Calculations on the reaction MoCl5 → MoCl4* + Cl* at a full inhibitor layer of butanethiol (bound by BuSH → C4H9S* + ½ H2; 6.1 per nm²) on bare W(110) (1.48 nm² cell, gas at 10 Pa) with transition-state theory on rev-vdW-DF2//r2SCAN+rVV10 (remark: not checked against measurements; each molecule is taken to wait as the bound ion; from a constrained structure, not a true saddle; the adsorbed precursor is ionized, so this holds only at about one per cell; the inhibitors move aside, over an unknown barrier; the top may be a constrained point on the way into the layer; with estimated vibrations) yield a log k (base 10, k in s⁻¹) for the surface reaction from the adsorbed state at 400 °C of -17.1.

With transition-state theory on r2SCAN+rVV10, we obtain for the reaction Cu(hfac)2 → C10HCuF12O4* + H* (by C-H scission; Cu(hfac)2 = bis(hexafluoroacetylacetonato)copper) on Ru (0001), bare (A = 1.57 nm², P = 10 Pa) (remark: this method missed its lab check on sticking probabilities; crowded by its periodic images; the adsorbed molecule has a nearly broken bond) an Arrhenius activation energy referenced to the adsorbed state at 250 °C of 1.43 eV, a log10(A / s⁻¹) for the reaction from the adsorbed state at 250 °C of 13.5 and a log k (base 10, k in s⁻¹) for the surface reaction from the adsorbed state at 250 °C of -0.3.